Calculations on Cu3Mn2O8 (P-1) with r2SCAN+U yield an elastic stiffness C44 of 36.5 GPa, an elastic stiffness C55 of 41.4 GPa, an elastic stiffness C66 of 58.9 GPa, an elastic stiffness C14 of -7.7 GPa, an elastic stiffness C15 of 43.5 GPa and an elastic stiffness C16 of -19.6 GPa.
Calculations on Sc2Pt2InAl3 (Cm) with r²SCAN yield an elastic stiffness C11 of 201 GPa, an elastic stiffness C12 of 77.0 GPa, an elastic stiffness C13 of 78.1 GPa, an elastic stiffness C22 of 205 GPa, an elastic stiffness C23 of 108 GPa and an elastic stiffness C33 of 153 GPa.
Calculations on Mg3NbPt12 (P4/mmm) with r²SCAN yield an elastic stiffness C11 of 313 GPa, an elastic stiffness C12 of 173 GPa, an elastic stiffness C13 of 174 GPa, an elastic stiffness C33 of 305 GPa, an elastic stiffness C44 of 117 GPa and an elastic stiffness C66 of 120 GPa.
With r²SCAN, we obtain for ErWO4Cl (C2/m) (remark: elastically unstable) an elastic stiffness C46 of 8.3 GPa.
Calculations on CuMgScS3 (P21/m) with r²SCAN yield an elastic stiffness C46 of 9.5 GPa.
With r²SCAN, we obtain for La6RuRh2Pd (R3) an elastic stiffness C11 of 64.9 GPa, an elastic stiffness C12 of 38.1 GPa, an elastic stiffness C13 of 35.5 GPa, an elastic stiffness C33 of 72.3 GPa, an elastic stiffness C44 of 17.8 GPa and an elastic stiffness C14 of -0.2 GPa.
With r²SCAN, we obtain for Ti4NbIr (C2/m) an elastic stiffness C46 of -4.8 GPa.
Calculations on CaBi (P6_3/mmc) with r2SCAN+rVV10 yield an elastic stiffness C11 of 57.6 GPa, an elastic stiffness C12 of 31.8 GPa, an elastic stiffness C13 of 18.8 GPa, an elastic stiffness C33 of 89.2 GPa and an elastic stiffness C44 of 21.0 GPa.
Calculations on BaCu3GaS4 (P3_221) with r²SCAN yield an elastic stiffness C11 of 115 GPa, an elastic stiffness C12 of 43.7 GPa, an elastic stiffness C13 of 52.1 GPa, an elastic stiffness C33 of 116 GPa, an elastic stiffness C44 of 34.6 GPa and an elastic stiffness C14 of -0.1 GPa.
With r2SCAN+U, we obtain for Mg2CrWO6 (P2_1/c) an elastic stiffness C11 of 308 GPa, an elastic stiffness C12 of 151 GPa, an elastic stiffness C13 of 111 GPa, an elastic stiffness C22 of 385 GPa, an elastic stiffness C23 of 118 GPa and an elastic stiffness C33 of 336 GPa.
With r²SCAN, we obtain for Zn2In3Ga4 (P-1) an elastic stiffness C11 of 67.1 GPa, an elastic stiffness C12 of 21.7 GPa, an elastic stiffness C13 of 32.1 GPa, an elastic stiffness C22 of 52.2 GPa, an elastic stiffness C23 of 33.8 GPa and an elastic stiffness C33 of 87.6 GPa.
With r2SCAN+rVV10, we obtain for C12H18BaN8O10 (C2) an elastic stiffness C44 of 13.0 GPa, an elastic stiffness C55 of 16.5 GPa, an elastic stiffness C66 of 12.9 GPa, an elastic stiffness C15 of 11.5 GPa, an elastic stiffness C25 of 2.4 GPa and an elastic stiffness C35 of 10.2 GPa.